Calculated properties

compound; space group; method; result
H1 Hf1 Ir3; R3m; DFT (r2SCAN); "density 19.41 g/cc; energy relative to the most stable decomposition products 44 meV per atom; cohesive energy of the solid 6.65 eV/atom; DOS at the Fermi level 0.27 per eV per atom"
Ga1 La1 O6 Sn1 Sr1; Pc; hybrid DFT (HSE06); E_f -2.52 eV/atom